At the r2SCAN+rVV10 level, Rb5Gd2Sc3O10 in Cmcm shows a density of 5.52 g/cm³, an energy above competing phases of 20 meV/atom and a cohesive energy of 5.65 eV/atom.
According to r2SCAN+rVV10, a (0001) slab of rhombohedral InOCl in No. 160 has a surface energy of 0.22 J/m².
According to r2SCAN, against HSE06's band edges, P at the S position (PS) in tetragonal CuBe₂GaS₄ in No. 82 has a defect's donor level, below the conduction-band bottom of 3.34 eV, a defect's acceptor level, above the valence-band top of 1.21 eV, a defect's deepest level, from the nearer band edge of 1.21 eV, a peak energy of the acceptor's emission of 1.95 eV and a defect's classical barrier to capture of 4.38 eV.
At the r2SCAN+rVV10 level, the (211) surface of Ba2InAs2F in P42/mcm shows a surface energy of 0.65 J/m².
At the r2SCAN+rVV10 level, tetragonal ZnCrO₄ in No. 82 shows a density of 3.11 g/cm³, an energy above competing phases of 101 meV/atom and a cohesive energy of 4.51 eV/atom.
According to r²SCAN, cubic CaZrSb₂ in No. 227 has a mean energy of a set of vacancies of 2.28 eV.
At the r²SCAN level, rhombohedral NaTl₂Sr(BO₃)₃ in No. 146 shows a density of 6.02 g/cm³ and a cohesive energy of 5.28 eV/atom.
According to r2SCAN+rVV10, Ge9Se2 in P-3m1 has a density of 5.24 g/cm³, an energy above competing phases of 53 meV/atom and a cohesive energy of 3.85 eV/atom.
According to r²SCAN, the (001) surface of Ti3TaSi4 in Pm has a surface energy of 1.87 J/m².
According to r²SCAN, monoclinic CaNdAlTiO₆ in No. 7 has a formation energy of -3.50 eV per atom.
According to r²SCAN, trigonal Hg₂Sc₆N₃S₂ in No. 164 has a formation energy of -1.70 eV per atom.
According to r²SCAN, Yb2ScTaO6 in P21/c has a formation energy of -3.48 eV per atom.